Simulation summary

| Formula | Space group | System | Functional | Remark | Result |
|---|---|---|---|---|---|
| K2NaBi | P6_3/mmc | - | r2SCAN-L | doubtful: the gap is so narrow that the bands may be inverted | mean electron effective mass 0.08 electron masses |
| stannite-type CuMn2InSe4 | I-42m | - | TASK | - | theoretical smallest direct gap 1.665 eV |
| Cs2SCl4Br2 | I4/mmm | - | HSE06 | - | theoretical smallest direct gap 3.003 eV; hole mass (harmonic mean over directions) 1.870 m_e; shear modulus (Hill average) 5.21 GPa; Young's modulus (Hill average) 13.15 GPa; elastic constant C11 18.22 GPa; elastic constant C12 4.96 GPa |
| CdHgSnSiBi4 | I-4 | - | PBEsol | - | formation energy 0.19 eV per atom |
| MgScCu2Ag2 | Imm2 | - | PET-OMat-S (machine-learned potential) | - | shear modulus (Hill average) 33.20 GPa; Young's modulus (Hill average) 88.22 GPa; highest zone-centre vibration of the computed cell 270.2 cm⁻¹; energy of mixing from MgScCu4 and MgScAg4 in the F-43m structure 28.78 meV/atom; Poisson's ratio (Hill average) 0.329; longitudinal speed of sound in a polycrystal 4.417 km/s |
| LiMoOsAl | F-43m | - | PBEsol | - | theoretical band gap 0.00 eV |
| CuNi2Si | I4/mcm | on the lattice of PtNi2Si | optB86b-vdW | - | density of states within about 0.4 eV of the Fermi level 0.582 states/eV per atom |
| Lu2NbPO8 | P-42m | - | mBEEF | doubtful | hole mass (harmonic mean over directions) 2.549 m_e |